Computed values

Calculations on a chalcopyrite GaInP₂(110) slab (P termination above InGa) with r²SCAN yield an offset of the empty surface band minimum below the bulk CBM of 0.10 eV and a tensile surface stress τ averaged over in-plane directions of 0.5 N/m. Calculations on the (01-15) surface of AuScO2 in R-3m (ending in half a plane of Au over O) with r²SCAN yield an offset of the empty surface band minimum below the bulk CBM of 1.13 eV and a tensile surface stress τ averaged over in-plane directions of -0.1 N/m.